Crystal  Symmetry  Case  expt.  Functional  Remark  Result
Al1 Fe2 O6 V1  P1, #1  -  -  r2SCAN+U  the magnetic order is undecided  maximum atomic magnetic moment μ_max 3.85 μ_B; magnetisation μ_0M 0.00 T
Bi1 O4 P1  C2/c, #15  -  Bi1 O4 P1 (phase not stated): band gap = 3.85 eV  hybrid DFT (HSE06)  -  calculated band-gap energy 3.97 eV
MoSi3  P21/m  -  -  DFT (r2SCAN)  -  net magnetic moment μ 0.00 μB per atom
Ca1 Fe1 O4 Y1  P4/nmm, #129  -  -  r2SCAN+U  -  modulus of rigidity (G) 69 GPa; Young modulus 180 GPa
Cu1 Li16 Nb2 O41 Si8 Ti5  P1, #1  -  -  DFT (r2SCAN)  -  maximum atomic magnetic moment μ_max 0.61 μ_B; magnetisation μ_0M 0.00 T; energy gain of the FM state over the most stable alternative spin configuration -37 meV per magnetic atom
Al6 O18 Sr7 Zr1  R3̄, #148  -  -  the RPA on formation and cohesion (on r2SCAN's orbitals)  from hcp Zr  RPA-calculated E_form -3.33 eV per atom
C1 Cr2 N1  C2/m, #12  double counting: fixed, bands: r2scan, kelvin: 600  -  r2SCAN+DMFT at 600 K with a fixed double counting, paramagnetic  -  DMFT gap in the paramagnetic phase 0.0 eV; maximum root-mean-square z component of the instantaneous local moment in DMFT 2.29 μ_B
Be1 O5 Si2  Aem2, #39  -  -  r2SCAN+rVV10  -  crystal density 2.65 g/cm3; energy above the convex hull of competing phases 39 meV/atom; cohesive energy per atom 6.49 eV per atom
Ca1 Mn4 N4 Ni1  P2₁/m, #11  -  -  DFT (r2SCAN)  -  bulk modulus B 114 GPa
SrGa2GeSiO8  P21/c  -  -  DFT (r2SCAN)  -  net magnetic moment μ 0.00 μB per atom
Ba1 O7 Sr2 Tc2  I4/mmm, #139  -  -  hybrid DFT (HSE06)  -  maximum atomic magnetic moment μ_max 1.61 μ_B; magnetisation μ_0M 0.00 T
Mo1 Os3 Ti4  Im3̄m, #229  -  -  DFT (r2SCAN)  -  crystal density 12.02 g/cm3; energy above the convex hull of competing phases 15 meV/atom; cohesive energy per atom 6.68 eV per atom; density of states at the Fermi level 0.62 per eV per atom